Crystal	Case	Functional	Remark	Quadrupole coupling C_Q of ¹⁷O [MHz]	Field-gradient asymmetry η
amorphous InGaZnO4	O atom (of a hydroxyl; neighbours In at 2.05 Å (which has 5 O), In at 2.15 Å (6 O); H at 0.999 Å; 1.0 Å from the defect) at an O vacancy holding two H (charge +2; as one H on metal and a hydroxyl; the missing O was bonded to 3 In and 1 Zn; nearest metals Zn at 1.7 Å, In at 2.2 Å, In at 2.3 Å, In at 2.5 Å and Zn at 3.0 Å)	r²SCAN	such values missed their lab check; a learned potential made the glass	5.69	0.39